Computed values

According to r2SCAN+rVV10, [AlMe2(OiPr)]2 adsorbed on hydroxylated α-Al2O3(0001), with 15.3 bridging OH per nm² (molecularly adsorbed at 0.73 per nm²) has a shortest nonbonded distance from H of the adsorbed species to O of the substrate surface of 2.37 Å and a maximum change in Al–O bond length upon adsorption of 0.011 Å.
At the r2SCAN+rVV10 level, HfCp2Cl2 adsorbed on amorphous SiO2 with 4.1 Si-CH3 per nm² (molecularly adsorbed at 0.69 per nm²) (remark: one small patch, and a learned potential made the glass) shows a shortest nonbonded distance from H of the adsorbed species to O of the substrate surface of 2.39 Å, a maximum change in Hf–Cl bond length upon adsorption of 0.019 Å and a maximum change in Hf–C bond length upon adsorption of -0.014 Å.